Simulation summary

Within r2SCAN+rVV10, an O atom (in a molecule with no bond to the surface; bonded to C and Si; accepting an H bond from O) of intact adsorbed SiMe3(OEt) on a-SiO2 (4.1 OH/nm²) (θ = 0.69 nm⁻²) (remark: one small patch, and a learned potential made the glass; the surface is metastable, as it has a lower form) is found to have a bond length O-C of 1.44 Å, a bond length O-Si of 1.69 Å, a hydrogen-bond length from H to its acceptor (accepted from O) of 1.72 Å and a height above the adsorbate-free surface's top heavy atom of 0.5 Å.
Within r2SCAN+rVV10, calcium-doped Hf0.5Zr0.5O2 in the polar Pca2_1 phase, Ca on 6.25% of cation sites with compensating V_O on 3.12% of O sites ((001) film, -2% biaxial strain, Hf15Zr15Ca2O62 SQS cell, single domain, axis 1 = long axis, axis 3 ∥ P (fluorite reference)) is found to have a clamped-ion piezoelectric constant e33 of 0.58 C/m², an internal-strain part of the piezoelectric constant e33 of -1.27 C/m² and a clamped-ion elastic constant C33 of 441 GPa.
Within HSE06 (partly with r2SCAN force constants) + T-matrix and Boltzmann transport, Sc at the C position (Sc_C) in 3C-SiC (q = +1, Sc relaxed off-site to a vacancy–interstitial-like geometry, no electron–phonon scattering, defect density 1e20 cm⁻³) (remark: the same calculation in r2SCAN missed its lab check on dopants that give free carriers; the defect's scattering is probably a little low; from a small supercell, whose images affect the defect strongly) is found to have a mean phonon-defect scattering rate from the force-constant change alone (2 THz) of 0.43 ns⁻¹, a mean phonon-defect scattering rate from the force-constant change alone (3 THz) of 2.6 ns⁻¹, a mean phonon-defect scattering rate from the force-constant change alone (4 THz) of 11 ns⁻¹, a mean phonon-defect scattering rate from the force-constant change alone (6 THz) of 180 ns⁻¹, a mean phonon-defect scattering rate from the force-constant change alone (8 THz) of 230 ns⁻¹ and a mean phonon-defect scattering rate from the force-constant change alone (12 THz) of 210 ns⁻¹.
Ta on Mo's site in free-standing monolayer MoS2 (2H) under 2% biaxial tension was studied in dielectric-dependent range-separated hybrid r2SCAN (remark: a charge is only barely stable; such values missed their lab check), where its transition level above valence band (+1/0) equals 0.04 eV, its transition level below conduction band (+1/0) equals 2.20 eV and its transition level relative to the vacuum level (+1/0) equals -6.47 eV.
cubic ZrN was studied in RPBE//rev-vdW-DF2 (remark: not checked against measurements), where its harmonic enthalpy of formation at 298 K (from solid Zr and N2 gas at 1 bar) equals -1.545 eV/atom.
Al2 Ni1 Sc1 (Cmcm, no. 63) was studied in r2SCAN+SOC (remark: not checked against measurements), where its product ρλ of resistivity and mean free path (constant mean free path, along a) equals 11.6 ×10⁻¹⁶ Ω m², its product ρλ of resistivity and mean free path (constant mean free path, along b) equals 16.3 ×10⁻¹⁶ Ω m², its product ρλ of resistivity and mean free path (constant mean free path, along c) equals 24.6 ×10⁻¹⁶ Ω m² and its product ρλ of resistivity and mean free path (constant mean free path, averaged over directions) equals 15.9 ×10⁻¹⁶ Ω m².
Within ωB97X-D3(BJ), the gas-phase reaction MoOF4 + cyclo[OSiH2OSiH2] → MoO(OSiH2OSiH2F)F3 (second reactant: a molecular model of a siloxane ring of two Si; surface modeled: silica) (remark: the new group bends back onto the metal, which a surface may not allow) is found to have a Mo-F distance (broken bond, in the product) of 2.58 Å, a Mo-F Mayer bond order (broken bond, in the product) of 0.15, a Mo-O distance (new bond in the product) of 1.85 Å, a Mo-O Mayer bond order (new bond in the product) of 0.95, a Si-F distance (new bond in the product) of 1.63 Å and a Si-F Mayer bond order (new bond in the product) of 0.95.
bare Mo(110) was studied in r2SCAN+rVV10, where its work function equals 4.74 eV.